First-principles data

With r2SCAN, we obtain for a (101)-oriented surface of tetragonal ScZn12 (I4/mmm) (terminated by Zn over ScZn4) an E_vac − EF of 4.20 eV. With r2SCAN, we obtain for a (001)-oriented surface of orthorhombic Ti5B6 (Cmmm) (terminated by Ti3B2 over Ti2B4) an E_vac − EF of 4.02 eV. With r2SCAN, we obtain for the (0001) surface of ZnNi4O8 (R-3m) (ending in 4 O over 4 Ni) an E_vac − EF of 7.35 eV. With r2SCAN, we obtain for a (100)-oriented surface of tetragonal Ni2CuZn3 (P4/mmm) (terminated by a half-occupied layer of Ni2Cu over 3 Zn) an E_vac − EF of 4.23 eV. Calculations on a (103)-oriented surface of tetragonal CaCrNiAs2 (I-4m2) (terminated by Ni over As) with r2SCAN yield an E_vac − EF of 4.14 eV. Calculations on the (001) surface of Ba11In6O3 (I4/mcm) (ending in half a plane of Ba over Ba4O3) with r2SCAN yield an E_vac − EF of 2.29 eV. Calculations on a (110)-oriented surface of orthorhombic Fe14CoGe (Cmmm) (terminated by 2 Fe (out of Fe3Ge) over 4 Fe) with r2SCAN yield an E_vac − EF of 4.34 eV. With r2SCAN, we obtain for the (201) surface of Sc2Pt3Si2 (Pbam) (ending in Si over Sc) an E_vac − EF of 4.38 eV. With r2SCAN, we obtain for the (100) surface of Li2AgPb (F-43m) (ending in LiPb over LiAg) an E_vac − EF of 3.86 eV. Calculations on a (110)-oriented surface of tetragonal Zr2Ir (I4/mcm) (terminated by Zr over 2 Ir) with r2SCAN yield an E_vac − EF of 3.41 eV. Calculations on the (11-21) surface of Ca3AgAl3Ge2 (P-62m) (ending in half a plane of AgAl over 2 Ge) with r2SCAN yield an E_vac − EF of 3.91 eV. Calculations on the (11-21) surface of NbMnSi (P-62m) (ending in 2 Si over 2 Nb) with r2SCAN yield an E_vac − EF of 4.54 eV. With r2SCAN, we obtain for a (101)-oriented surface of tetragonal MgMnPd6 (I4mm) (terminated by Pd over Pd, Pd and Mg) an E_vac − EF of 4.69 eV. With r2SCAN, we obtain for a (010)-oriented surface of monoclinic Cu3Nb(PO4)4 (Pm) (terminated by 2 O over CuNbP2O4) an E_vac − EF of 6.65 eV. With r2SCAN, we obtain for the (102) surface of Cu3SbSe4 (I-42m) (ending in Se over Cu3SbSe2) an E_vac − EF of 5.26 eV. Calculations on the (100) surface of Sr2Rh4Sn3Sb (P-4m2) (ending in SrRh2SnSb over SrRh2Sn2) with r2SCAN yield an E_vac − EF of 3.82 eV. With r2SCAN, we obtain for the (100) surface of CrP2 (C2/m) (ending in P over P and Cr) an E_vac − EF of 4.68 eV. With r2SCAN, we obtain for a (111)-oriented surface of L21 Ni2ZnGe (terminated by a half-occupied layer of Ni over Ge) an E_vac − EF of 4.64 eV. With r2SCAN, we obtain for a (101)-oriented surface of tetragonal Sc2RuIn (P4/mmm) (terminated by Sc over Ru) an E_vac − EF of 3.18 eV. Calculations on a (111)-oriented surface of cubic Nd4MgIr (F-43m) (terminated by a half-occupied layer of Nd over 3 Nd and Mg3Ir) with r2SCAN yield an E_vac − EF of 2.77 eV. With r2SCAN, we obtain for a (11-21)-oriented surface of hexagonal dinickel silicide (Ni2Si) (P-62m) (terminated by Si over Ni) an E_vac − EF of 5.00 eV. Experiment gives Ni2Si (Pnma) a work function of 4.79 eV (polycrystal). With r2SCAN, we obtain for a (111)-oriented surface of cubic TiNb3N4 (Pm-3m) (terminated by a half-occupied layer of N over TiNb3) an E_vac − EF of 5.01 eV. With r2SCAN, we obtain for the (001) surface of Y3Si4 (Cmcm) (ending in Y over Si) an E_vac − EF of 2.86 eV. With r2SCAN, we obtain for a (210)-oriented surface of antiperovskite Y3AlC (terminated by a half-occupied layer of YAl over Y2C) an E_vac − EF of 2.99 eV.